Q: What does PBEsol + Landauer transport give for the Σ55 (9-52)[11-2] symmetric tilt grain boundary in fcc Al (remark: the same calculation in r2SCAN missed its lab check)?
A: The area-normalized resistance is 0.311 fΩ m², the mean electron reflectance is 31.7 % and the conductance per area from the Landauer formula is 1.018 ×10¹⁵ S/m².

Q: What does LAK + Landauer transport give for Si guest atoms at the symmetric (10-11)[1-210] tilt boundary of hcp Ru (replacing Ru, 1.52 solute atoms per nm²) (remark: the same calculation in r2SCAN missed its lab check on pure metals' clean boundaries; may not be converged)?
A: The RA_doped − RA_clean is 0.172 fΩ m², the area-normalized resistance is 0.460 fΩ m², the mean electron reflectance is 42.8 % and the conductance per area from the Landauer formula is 0.9311 ×10¹⁵ S/m².